DFT results

crystal & case & functional & remark & result \\
\hline
wurtzite AlN with Zn on 8.33% of the cation sites and Hf on 8.33% of the cation sites & (0001) film at 0% biaxial strain, one quasi-random Al40Zn4Hf4N48 cell, single domain & r2SCAN+rVV10 & - & clamped-ion e33 -0.51 C/m²; e33^int 2.27 C/m²; clamped-ion elastic constant C33 442 GPa \\
substrate-free ZrO2 film with a thickness of 8 cation layers, cut parallel to the (011) plane of the polar Pca21 crystal & polar axis c, at -3% biaxial strain, bare, faces named by its polarization as cut & r2SCAN+rVV10 & not checked against measurements; the film left that phase as it relaxed, and what it became depends on the search & interlayer spacing between cation layers 7 and 8 (numbered from the positively polarized surface) 1.241 Å \\
Ir/Co(10-10) (single adatom) & - & r2SCAN+rVV10 & this method missed its lab check on barriers & second-lowest directional hopping barrier for surface diffusion 1.429 eV; energy barrier for the exchange mechanism with a surface atom 0.822 eV \\
unsupported 8-cation-layer HfO2 (110) slab cleaved from the monoclinic P21/c phase & with 3 × (O replaced by NH) on each face per 38 Å² cell & one-shot HSE06 on r2SCAN+rVV10 orbitals and geometries & this method missed its lab check; sensitive to the arrangement of H; the k-mesh can miss a band edge & bulk-referenced ionization potential (average of the two surfaces) 6.12 eV \\